When the band of the antisymmetric N-H stretch of NH2 bonded to Si (the higher in wavenumber of 2 such; one mode per cell) at the reacting site before the step N-H* + HfCl4 → N-HfCl3* + HCl on a-Si3N4 with NH2 and NH surface densities of 4.3 and 4.3 nm⁻² (1.2 nm² cell) is calculated with r²SCAN+rVV10 (remark: such values missed their lab check in r2SCAN+rVV10; one small patch, and a learned potential made the glass), the harmonic vibrational frequency is 3603 1/cm, the Morse estimate of the anharmonic vibrational wave number is 3444 1/cm and the vibrational wavenumber in the harmonic approximation with hydrogen exchanged for deuterium is 2656 1/cm.
When the band of the C-C stretch of CH3 bonded to C (mixed with the rock of CH3 bonded to C; skeletal bend at C bonded to three C and O; the higher in wavenumber of 2 such; 2 modes per cell) at the reacting site after the step O-HfCl3* + tBuOH → O-HfCl2(OtBu)* + HCl (earlier: HfCl4 binds at O-H and loses Cl as HCl) on α-cristobalite SiO2(101) with 4.9 single silanols per nm² (1.6 nm² cell) is calculated with rev-vdW-DF2 (remark: such values missed their lab check in r2SCAN+rVV10; the product may have lower forms), the harmonic band position averaged over modes with intensities as weights is 1230 1/cm.
We ran rev-vdW-DF2 on the band of the Si-H stretch of SiH bonded to Ge and two Si (one mode per cell) beside the reacting site before the step SiH4(g) → SiH3* + H* (at two bonded surface atoms (bare Ge and bare Ge)) on H/Si(110) (H-capped everywhere but the reacting site) (1.3 nm² cell) and found that its harmonic vibrational frequency is 2049 1/cm.
When the (S_N–P_N) defect complex in wurtzite gallium nitride (charge +1, C1 symmetry, local vibrational mode: the 3rd highest of 3, mainly a stretch of Ga-P, in a phonon gap) is calculated with HSE06 at r²SCAN's lattice (remark: its lab check passed, but had no case like this), the harmonic frequency is 473 1/cm.
We ran r²SCAN+rVV10 on the band of the N-C stretch of CH3 bonded to N (one mode per cell) at the reacting site after the step NMe2* → NMe* + CH3* (earlier: NMe2 is adsorbed alone) on bare Ru(0001) (1.0 nm² cell) (remark: such values missed their lab check in r2SCAN+rVV10; the product may have lower forms) and found that its harmonic vibrational frequency is 1071 1/cm.
When the band of the wag of NH2 bonded to two Hf (mixed with the Mo-O stretch of O bonded to Hf and Mo; one mode per cell) at the reacting site after the step N-H* + MoO2Cl2 → N-MoO2Cl* + HCl on aminated m-HfO2(001) (bridging NH2: 3.8 nm⁻², bridging OH: 3.8 nm⁻²) (1.1 nm² cell) is calculated with PBEsol (remark: such values missed their lab check in r2SCAN+rVV10; the product may have lower forms), the harmonic vibrational frequency is 754 1/cm.
When the (Be_Ga–As_Ga) defect complex in ZB gallium arsenide (charge +1, Cs symmetry, local vibrational mode: the 2nd highest of 3) is calculated with PBEsol at r²SCAN's lattice, the harmonic vibrational frequency (64-site supercell, single k-point) is 481 1/cm.